ZrSc5Fe4Cu2 [I4/mmm] by PBEsol => average volume per atom 15.3 Å³ per atom
RbKCd₂As₂ [P4mm, #99], neutral antisite Rb on the K sublattice, 24-atom cell, from the pure elements by LDA (remark: doubtful: it includes the strain energy of another functional's geometry) => formation energy E_f -0.03 eV
potassium gallium disulfide [Pna2_1] by r2SCAN => ΔEf -1.18 eV per atom
Sc2Pd8Zn2InGa3 [Immm] by MACE-MPA-0 (machine-learned potential) (remark: doubtful: it relaxed to a cell whose proportions differ from the given one's by over 8%) => shear sound speed (polycrystalline) 1.827 km s⁻¹, Debye characteristic temperature from elastic data 244.3 K
In2Cu2BiSb [P-4m2] by BEEF-vdW (remark: doubtful) => DOS near EF (about ±0.4 eV) 0.497 states/eV per atom
TaWMo2Se8 [Imm2], gallium at the molybdenum position (GaMo), 1 in 4 by r2SCAN+D3(BJ) => cell length a 3.391 Å, unit cell dimension b 25.70 Å, c lattice constant 5.890 Å, relative change in mean atomic volume 2.681 %
vanadyl molybdate [P4/n], bromine at the oxygen position (Br_O) (2-fold site), 1 in 20 by LDA => DOS near EF (about ±0.4 eV) 0.366 states/eV per atom, DOS spin polarization near EF 7.41 %, total spin magnetic moment of the cell 0.980 Bohr magnetons, largest single-site spin moment (m_max) 0.869 Bohr magnetons
YHBrI [P-3m1] by r2SCAN+D3(BJ) => average volume per atom 24.4 Å³ per atom
MgLa3In12 [P4/mmm] by HSE06 => DOS near EF (about ±0.4 eV) 0.357 states/eV per atom
Y5Ge3 [P63/mcm], Pt substituting for Ge, 1 in 12 by r2SCAN => DOS near EF (about ±0.4 eV) 0.594 states/eV per atom
Co2AgCu [R-3m] by r2SCAN => ΔEf 0.31 eV per atom
Al2Se2S [P1] by PBEsol (remark: doubtful: it relaxed to a cell whose proportions differ from the given one's by over 8%) => ΔEf -0.88 eV per atom
ZrTi2SiO8 [Cmmm], (0 1 0) slab, 9.7 Å film by PBEsol => calculated Eg 1.19 eV
H-type lanthanum pyrosilicate [P-1], yttrium at the lanthanum position (YLa) (site 1 of 4), 1 in 8 by MACE-MPA-0 (machine-learned potential) => substitution energy E_sub 0.54 eV
GaIn3SbP2As [Cm] by PBEsol => average volume per atom 26.8 Å³ per atom
Mg2LaPd [Cmcm], (0 1 0) slab, 10.4 Å film by HSE06 (remark: doubtful: it includes the strain energy of another functional's geometry) => surface energy γ 0.94 J m-2
ZrRhGe [Pnma], (0 1 0) slab, 8.0 Å film by LDA => DOS near EF (about ±0.2 eV) 0.704 states/eV per atom
AgCu6 [Immm] by r2SCAN => DOS near EF (about ±0.2 eV) 0.267 states/eV per atom
Cs2VF4 [I4/mmm], S substituting for F (next to 1 V), 1 in 20 by PBEsol+DMFT (remark: not the ground state) => long-time d-shell moment in the paramagnet (maximum over sites) 2.961 Bohr magnetons, maximum equal-time d-shell moment 2.999 Bohr magnetons
KPbBi [P6_3mc], (10-10) slab, 16.1 Å film by SevenNet-l3i5 (machine-learned potential) => surface energy γ 0.25 J m-2
ScIrSn [P4/nmm] by PBEsol => DOS near EF (about ±0.4 eV) 0.378 states/eV per atom
Hf2Ti3Ge4 [P21/c], (010) surface, 6.8 Å film by r2SCAN+SOC => work function Φ 3.40 eV
RbCu2Br3 [Cmcm], selenium at the bromine position (SeBr) (4-fold site), 1 in 12 by PBEsol => total spin magnetic moment of the cell 0.961 Bohr magnetons, largest single-site spin moment (m_max) 0.141 Bohr magnetons
HfZrBi [Pnma], Mg substituting for Bi, 1 in 8 by r2SCAN => substitution energy E_sub 1.93 eV